HSE06 predicts that RbGd(SeO4)2 [C2/m] has a computed least direct gap of 6.12 eV.

HSE06 predicts that GdICl2 [C2/m] has a computed least direct gap of 4.60 eV and a computed band gap with spin-orbit coupling of 3.98 eV.

HSE06 predicts that brezinaite (Cr3S4) [C2/m, #12] has a computed least direct gap of 0.69 eV.

HSE06 gives B3N3H3Br3 [Pnma, #62] a computed least direct gap of 6.21 eV and a computed band gap with spin-orbit coupling of 6.14 eV.

HSE06 gives Tl3BSe3 [P21/m] a computed least direct gap of 1.53 eV, a computed band gap with spin-orbit coupling of 1.10 eV and a computed least direct gap with spin-orbit coupling of 1.18 eV.

HSE06 gives CuPdF4 [P21/c] a computed least direct gap of 2.82 eV.

r2SCAN+rVV10 gives Na2SrBr4 [Imma, #74] a computed least direct gap of 4.87 eV.

r2SCAN+U predicts that ahlfeldite (NiSeO3·2H2O) has a computed least direct gap of 4.33 eV.